DFT results

## Pd₂V in #71, point defect Vac_{V}⁰, V-rich regime
r2SCAN meta-GGA results
defect formation enthalpy ΔHf: 2.27 eV

## L12 CuNi₃, Te at infinite dilution
r2SCAN meta-GGA results
remark: it replaces Cu; with a chemical potential of 0.0 eV for the replaced atom
solution energy referenced to the solute's elemental chemical potential: 0.33 eV

## AgZnGaTe3 in Cm, Ho on Ag's site
r2SCAN+rVV10 with HSE06 band edges results
remark: further charges may be stable
zero-phonon line for hole capture in charge state 0: 0.60 eV
Franck–Condon shift for hole capture at charge 0: 0.59 eV
average phonon energy ⟨ħω⟩ for hole trapping at a defect of charge 0: 9 meV
lower-bound estimate of the Huang–Rhys parameter S for hole trapping in charge state 0: 64.9
classical hole capture barrier (q = 0): 0.00 eV

## andalusite (Al₂SiO₅), point defect Hᵢ, under the most favorable growth conditions for the defect
r2SCAN with HSE06 band edges results
defect formation enthalpy with the Fermi energy at midgap: 1.12 eV

## normal spinel Al₂MgO₄, point defect Pr_{Mg}
r2SCAN with HSE06 band edges results
remark: further charges may be stable
number of unpaired electrons outside 4f shells in charge state +1: 0.00
number of unpaired electrons outside 4f shells in charge state 0: 1

## monoclinic HfO₂, point defect Mg_{Hf}
HSE06 hybrid DFT results
remark: the host may rearrange around Mg_Hf(+1)
ε(+/0) − Ev: 0.61 eV
Ec − ε(+/0): 5.08 eV

## SrCaO2 in I41/amd, Ca vacancy
r2SCAN with HSE06 band edges results
E_ZPL (electron capture, initial charge -1): 3.70 eV
relaxation energy for electron capture in charge state -1: 0.91 eV
average phonon energy for electron capture in charge state -1: 43 meV
lower-bound Huang-Rhys factor for capture of an electron by the defect with charge -1: 21.2
classical barrier height Eb for radiationless electron capture at defect charge -1: 2.13 eV
peak emission energy Eem for electron capture at charge -1 (if radiative): 2.79 eV

## ZnCu₂Pt(111) slab in #123, ZnCu2Pt-terminated, with ZnCu2Pt beneath
r2SCAN meta-GGA results
scalar surface stress ½ Tr f (positive if tensile): 2.4 N/m

## B₂AsP in #115, point defect O_{As}
r2SCAN with HSE06 band edges results
number of unpaired electrons in the +1 charge state: 0.00
number of unpaired electrons in the 0 charge state: 1
number of unpaired electrons in the -1 charge state: 0.00

## CoBa₂Ge₂O₇(100) slab in #113, O-terminated, with Ba beneath
r2SCAN+U results
vertical relaxation of surface oxygen (negative towards the centre of the slab): -0.16 Å

## ZrGa₂Ba₃O₈(011̄2) slab in #164, terminated by O (out of BaO₂), with BaO and Ga beneath, from the bulk band edges
r2SCAN meta-GGA results
E_vac − E_CBM: 0.98 eV

## SnZn₂SiP₄(101) slab in #82, Zn-terminated, with P beneath, from the bulk band edges
HSE06 hybrid DFT results
ionization potential (IP): 5.51 eV

## SnSe₅(100) slab in #12, terminated by 2 Se, with SnSe beneath, from the bulk band edges
r2SCAN+rVV10 results
E_vac − E_CBM: 5.41 eV

## Al2Ge2O7 in C2/c, (001) surface, ending in Al over 2 O, from the bulk band edges
r2SCAN meta-GGA results
ionization potential (IP): 7.15 eV

## Ba3CoSb2O9 in P63/mmc, (0001) surface, ending in half a plane of Co over BaO3, from the bulk band edges
r2SCAN+U results
E_vac − E_CBM: 2.04 eV

## MgPd2PtO6 in Cmmm, interstitial Mg
HSE06 hybrid DFT results
remark: further charges may be stable
ε(2+/+) − Ev: 0.40 eV
Ec − ε(2+/+): 0.09 eV
ε(+/0) − Ev: 0.47 eV
Ec − ε(+/0): 0.02 eV